According to r2SCAN, the (101) face of CuHfP2 (P4/nmm, No. 129) (t_film = 9.9 Å) has a surface formation energy of 1.33 J/m².